Simulation summary

| Crystal | Space group | measured | Theory | Formation energy [eV per atom] |
|---|---|---|---|---|
| Sr2Ti3O8 | C2/m | - | DFT-HSE06 | -3.23 |
| SrLa$_{3}$Te$_{4}$ | Cmmm, orthorhombic | - | r2SCAN+rVV10 | -1.86 |
| MgCd$_{2}$ZnTe$_{4}$ | I$\bar{4}$, tetragonal | - | DFT-r2SCAN | -0.69 |
| Mg$_{2}$NiWO$_{6}$ | R3, rhombohedral | - | r2SCAN+U+rVV10 | -2.38 |
| rhombohedral BaCN$_{2}$ | - | BaCN2 (phase not stated): formation enthalpy -63.6 kcal/mol (298 K) | DFT-r2SCAN | -0.89 |
| Sc$_{2}$Ni | Fd$\bar{3}$m, cubic | - | r2SCAN+rVV10 | -0.32 |
| sulvanite-type Cu$_{3}$VSe$_{4}$ | - | - | DFT-r2SCAN | -0.58 |
| Ti$_{2}$GaGe$_{3}$ | Amm2, orthorhombic | - | DFT-r2SCAN | -0.45 |
| In$_{7}$AlAs$_{8}$ | F$\bar{4}$3m, cubic | - | r2SCAN+rVV10 | -0.38 |
| K3AuGe4 | Pmmn | - | DFT-r2SCAN | -0.32 |
| AlSiSe$_{3}$ | R$\bar{3}$, rhombohedral | - | DFT-r2SCAN | -0.73 |
| LiDyW2O8 | P2/c | - | DFT-HSE06 | -2.57 |